First-principles data

Ta3Ge (space group P42/n), dilute Se solute | DFT-r2SCAN | heat of solution of selenium on the germanium sublattice -0.92 eV | E_sol(Se_Ge) at the solubility limit 0.70 eV | misfit volume of substitutional selenium on the germanium sublattice -0.7 Å^3 | Se_Ge–vacancy binding energy 0.62 eV